First-principles data

r²SCAN run on Fe-Co compound Fe4Co (space group I4/m), O_i^× center, supercell of 25 atoms, under cobalt-rich conditions (remark: doubtful: it includes the strain energy of another functional's geometry) finished: defect formation energy = -0.50 eV
PET-MAD-S 1.6 (machine-learned potential) run on Y3Au4 (space group R-3), neutral N interstitial, 28-atom cell, Au-rich finished: defect formation energy = -0.49 eV
PET-OMat-S (machine-learned potential) run on Mg3PdCu8 (space group P-4m2), neutral Cu vacancy (6-fold site), 24-atom cell, from the pure elements finished: defect formation energy = 0.93 eV
optB88-vdW run on Al3GaN4 (space group Pm-3m), neutral H interstitial, 32-atom cell, from the pure elements (remark: doubtful: it includes the strain energy of another functional's geometry) finished: defect formation energy = 4.31 eV
MACE-MPA-0 (machine-learned potential) run on ordered FeGa1.5Al1.5 (space group P2/m), V_Ga^× center (site 1 of 3), 32-atom simulation cell, with respect to the elemental phases finished: defect formation energy = 1.85 eV
PBE+D2 run on MoSSe (space group P-6m2), Mo_S^× center, 24-atom simulation cell, with respect to the elemental phases (remark: doubtful: it includes the strain energy of another functional's geometry) finished: defect formation energy = 5.10 eV
PBE+D4 run on Ca2CuO2Br2, V_Br^× center in a sheet, 28-atom simulation cell, with respect to the elemental phases (remark: doubtful: it includes the strain energy of another functional's geometry) finished: defect formation energy = 2.83 eV
PBE run on wurtzite Si0.5Ge0.5 (space group P6_3mc), Si_Ge^× center, supercell of 48 atoms, under germanium-rich conditions finished: defect formation energy = -0.15 eV
PBEsol run on Ba-Pt-Zn-Ga compound BaPtZnGa (space group R3m), V_Ga^× center, 32-atom simulation cell, with respect to the elemental phases (remark: doubtful) finished: defect formation energy = 1.80 eV
PBE run on VWGe2Si2 (space group Amm2), Ge_V^× center, 36-atom simulation cell, with respect to the elemental phases finished: defect formation energy = 3.98 eV
PET-OMat-S (machine-learned potential) run on BaRu2P2 (barium ruthenium phosphide) (space group I4/mmm), B_i^× center, 25-atom simulation cell, with respect to the elemental phases finished: defect formation energy = 1.39 eV
r²SCAN+rVV10 run on Hf3NbS8 (space group P2/m), neutral Hf vacancy (site 1 of 3), 24-atom cell, from the pure elements (remark: doubtful: it includes the strain energy of another functional's geometry) finished: defect formation energy = 9.54 eV